r2SCAN+rVV10 predicts that polar orthorhombic ZrO2 (space group 29) with cation-site Er at 18.8% and compensating O vacancies on 4.69% of the O sublattice (no applied stress, random alloy modelled by one Zr26Er6O61 SQS, single-domain, axis convention: 1 the longest axis, 3 parallel to P on the fluorite-referenced branch) (remark: not checked against measurements; the polar phase is strongly distorted; a more distorted form of the stress-free polar phase is lower) has a d33 of -0.7 pm/V, a d31 of 6.9 pm/V, a d32 of -2.3 pm/V, a d15 of 6.0 pm/V, a d24 of 14.5 pm/V and a clamped-film piezoelectric coefficient d33,f along c of 0.19 pm/V.
DFT-LDA gives Pca2₁ HfO2 with La on 6.25% and Ta on 6.25% of the cation sites (no applied stress, random alloy modelled by one Hf28La2Ta2O64 SQS, single-domain, axis convention: 1 the longest axis, 3 parallel to P on the fluorite-referenced branch) (remark: not checked against measurements) a d33 of -3.3 pm/V, a d31 of -1.9 pm/V, a d32 of -1.3 pm/V, a d15 of -1.7 pm/V, a d24 of 8.3 pm/V and a clamped-film piezoelectric coefficient d33,f along c of -4.43 pm/V.